We ran r2SCAN+rVV10 on yttrium tetraboride (001) covered by molybdenum(100) and found that its work of separation is 5.57 J/m², its shortest distance across is 2.16 Å and its contact potential is -0.804 eV.
When lithium bromide (110) covered by Ta₃S₂(010), lattice match 2 is calculated with r2SCAN+rVV10 (remark: this method failed a lab check: work of separation), the work of separation is 0.230 J/m².
We ran r2SCAN+rVV10 on Fm-3m NaBr(110) on P-421m AgYTe2(001), fit 2 and found that its work of separation is 0.427 J/m², its shortest distance across is 2.90 Å and its interface dipole is -1.52 eV.
When Ga₂AsP(001) [zincblende (100)] covered by molybdenum diselenide (0001) is calculated with r2SCAN+rVV10, the work of separation is 0.326 J/m², the shortest distance across is 2.96 Å and the interface dipole is -0.247 eV.
When niobium diantimonide (201̄) covered by tantalum disulfide (0001) is calculated with r2SCAN+rVV10, the work of separation is 0.642 J/m², the shortest distance across is 2.60 Å and the contact potential is 1.26 eV.
We ran r2SCAN+rVV10 on 1T'-MoTe₂(001) covered by Sr₂Nb₅O₉(001) and found that its work of separation is 0.970 J/m², its shortest distance across is 3.16 Å and its contact potential is -3.32 eV.
We ran r2SCAN+rVV10 on F-43m CuI(111)A on P-3m1 SrZn2P2(0001) and found that its work of separation is 0.939 J/m², its shortest distance across is 2.26 Å and its interface dipole is 0.831 eV.
We ran r2SCAN+rVV10 on manganese telluride (0001) covered by lithium sulfide (111) and found that its work of separation is 0.190 J/m², its shortest distance across is 3.26 Å and its interface dipole is -0.162 eV.